Calculated properties

When the gas-phase dissociation AlCl2(NH3)⁺ → AlCl(NH3)⁺ + Cl is calculated with ωB97M-V//ωB97X-D3(BJ) (remark: not checked against measurements), the ΔE of dissociation at 0 K is 4.89 eV.

When the gas-phase dissociation MoOCl(NMe2)⁺ → MoO(NMe2) + Cl⁺ is calculated with ωB97M-V//ωB97X-D3(BJ) (remark: not checked against measurements), the ΔE of dissociation at 0 K is 9.98 eV.

We ran ωB97M-V//ωB97X-D3(BJ) on the gas-phase dissociation SnH2(NCMe)⁻ (in loosely held pieces) → SnH(NCMe)⁻ (as loosely held pieces) + H (NCMe: acetonitrile) (remark: not checked against measurements) and found that its ΔE of dissociation at 0 K is 2.68 eV.

When the gas-phase dissociation ZnCl(OtBu)⁻ → Zn(OtBu) + Cl⁻ is calculated with ωB97M-V//ωB97X-D3(BJ) (remark: not checked against measurements), the ΔE of dissociation at 0 K is 1.71 eV.

We ran ωB97M-V//ωB97X-D3(BJ) on the gas-phase dissociation GeMe(OH)3⁺ → Ge(OH)3⁺ + CH3 (remark: not checked against measurements) and found that its ΔE of dissociation at 0 K is 0.98 eV.

When the gas-phase dissociation SiMe2(NH2)⁺ → SiMe(NH2)⁺ + CH3 is calculated with ωB97M-V//ωB97X-D3(BJ) (remark: not checked against measurements), the ΔE of dissociation at 0 K is 4.35 eV.

When the gas-phase dissociation Sn(tBu)(NMe2)3⁻ → Sn(tBu)(NMe2)2 + NMe2⁻ is calculated with ωB97M-V//ωB97X-D3(BJ) (remark: not checked against measurements), the ΔE of dissociation at 0 K is 2.12 eV.

We ran ωB97M-V//ωB97X-D3(BJ) on the gas-phase dissociation InCl(NMe2)⁺ (in loosely held pieces) → InCl + NMe2⁺ (remark: not checked against measurements; a ground state's spin is unsure; the ion is taken intact, though it has a lower isomer) and found that its ΔE of dissociation at 0 K is 4.00 eV.

We ran ωB97M-V//ωB97X-D3(BJ) on the gas-phase dissociation MoO2(OMe)2⁺ → MoO(OMe)2⁺ + O (remark: not checked against measurements) and found that its ΔE of dissociation at 0 K is 3.45 eV.

When the gas-phase dissociation GeMe2⁻ → GeMe⁻ + CH3 is calculated with ωB97M-V//ωB97X-D3(BJ) (remark: not checked against measurements), the ΔE of dissociation at 0 K is 2.48 eV.

We ran ωB97M-V//ωB97X-D3(BJ) on the gas-phase dissociation GaHEt⁺ → GaH + C2H5⁺ (remark: not checked against measurements) and found that its ΔE of dissociation at 0 K is 2.92 eV.

We ran ωB97M-V//ωB97X-D3(BJ) on the gas-phase dissociation Rh(dmae)⁺ → Rh + dmae⁺ (rearranged) (dmae: 2-dimethylaminoethoxo) (remark: not checked against measurements; a ground state's spin is unsure; an atom's spin-orbit lowering may be too small) and found that its ΔE of dissociation at 0 K is 1.96 eV.

We ran ωB97M-V//ωB97X-D3(BJ) on the reaction IrOF2⁺(g) → IrOF⁺(g) + F(g) (remark: not checked against measurements) and found that its ΔE of dissociation at 0 K is 3.30 eV.

We ran ωB97M-V//ωB97X-D3(BJ) on the gas-phase dissociation [(GaF3)2]⁻ (rearranged) → GaF3⁻ + GaF3 (remark: not checked against measurements) and found that its ΔE of dissociation at 0 K is 2.25 eV.

We ran ωB97M-V//ωB97X-D3(BJ) on the gas-phase dissociation C6F14⁺ → CF3CFCF2CF2CF2CF3⁺ (rearranged) + F (parent molecule: perfluorohexane) (remark: not checked against measurements) and found that its ΔE of dissociation at 0 K is 2.53 eV.

When the gas-phase dissociation cyclohexanone⁺ → C6H9O⁺ (SMILES O=C1[CH]CCCC1) (rearranged) + H is calculated with ωB97M-V//ωB97X-D3(BJ) (remark: not checked against measurements), the ΔE of dissociation at 0 K is 2.32 eV.